crystal  case  functional  remark  stable charge with the Fermi level at the VBM of Al0.25Ga0.75N [e]  stable charge with the Fermi level at the CBM of Al0.25Ga0.75N [e]
a Ga dangling bond (backed by three N) with added F near the interface of SiO2 on the polar faces of Al0.25Ga0.75N  0.5 Å into the Al0.25Ga0.75N from interface 1, the metal face, (0001), of Al0.25Ga0.75N against SiO2  TASK  one site in one model; shallow levels aren't counted; a lower structure may be missing; the passivant doesn't stay bonded at the defect; the defect moves or rebonds away from this site  0.00  -1